CoIr<sub>2</sub> (Immm), (100) facet, 6.7 Å thick; DFT (PBEsol); mean nearest-neighbor separation: 2.518 angstrom; slab thickness between the outermost nuclei: 5.099 angstrom; min. internuclear distance: 2.486 angstrom
Fe3PtNi2 (C2/m), (100) surface, 15.3 Å film; DFT (PBEsol); mean nearest-neighbor separation: 2.457 angstrom; slab thickness between the outermost nuclei: 13.83 angstrom; min. internuclear distance: 2.362 angstrom